Calculated properties

HSE06+SOC run on SrAgSeF in No. 129 finished: undoped Seebeck coefficient with scattering by density of states (900 K) = -1079 μV/K
r2SCAN+rVV10 run on KHg2AlS4 in I222 finished: field gradient Vzz (Hg) = -62.3 ×10²¹ V/m², field gradient's asymmetry (Hg) = 0.18
r2SCAN+rVV10 run on PdS2O6F2 in No. 147, at 300 K finished: frequency below which heat is carried (50%) = 44 cm-1
r2SCAN shifted to the HSE06 gap run on Ag2CrV2S6 in No. 12 finished: direct absorption at 589 nm = 13 per μm
r2SCAN with HSE06 band edges run on Ba2InO3F in P4/nmm, Ba on In's site, in the growth that favours it most (remark: further charges may be stable) finished: formation energy with Fermi level at valence band top (charge 0) = 2.40 eV, formation energy with Fermi level at valence band top (charge -1) = 3.39 eV
r2SCAN+SOC run on Cr5Si3 in No. 140 finished: magnetic anisotropy constant = 0.074 MJ/m³, magnetic anisotropy energy = 0.011 meV per magnetic atom
r2SCAN+rVV10 run on SnO2Se2Cl8 in No. 15 finished: rms displacement at 298 K (Se, a) = 0.161 Å, rms displacement at 298 K (Se, b) = 0.152 Å, rms displacement at 298 K (Se, c) = 0.162 Å, rms displacement at 298 K (Cl, a) = 0.202 Å, rms displacement at 298 K (Cl, b) = 0.193 Å, rms displacement at 298 K (Cl, c) = 0.200 Å
r2SCAN+SOC run on tetradymite-type Sb2Te2Se (remark: The undoped crystal's own electrons and holes change the coefficient by 10 μV/K or more up to 10¹⁸ per cm³ at 300 K, up to 10¹⁹ at 600 K and up to 10²⁰ at 900 K, and the second set's often at heavier doping and lower temperature too. Those values hang on the gap, and on giving electrons and holes the same relaxation time. r2SCAN usually makes a gap too narrow. HSE06 gives these bands a gap of 0.03 eV) finished: undoped Seebeck coefficient (600 K) = 3 μV/K, undoped Seebeck coefficient (900 K) = 16 μV/K
r2SCAN with HSE06 band edges run on Ca9CdO10 in No. 12, Co replacing Cd (remark: further charges may be stable) finished: transition level above valence band (+2/+1) = 0.96 eV
r2SCAN run on Ba3Mg4Au4 in I-43m, 197Au Mössbauer spectrum finished: quadrupole splitting (Au) = -1.94 mm/s, field gradient Vzz (Au) = -18.3 ×10²¹ V/m², field gradient's asymmetry (Au) = 0.00
r2SCAN run on Mg4CdS5 in I-4m2 finished: rms displacement along one axis at 0 K (Mg) = 0.060 Å, rms displacement along one axis at 0 K (Cd) = 0.046 Å, rms displacement along one axis at 0 K (S) = 0.054 Å
r2SCAN with HSE06 band edges run on Sr5Mo2N7 in P-1, O on N's site, site 2i at 0.47 0.35 0.42, in the growth that favours it most (remark: further charges may be stable) finished: formation energy with Fermi level at valence band top (charge +1) = -0.35 eV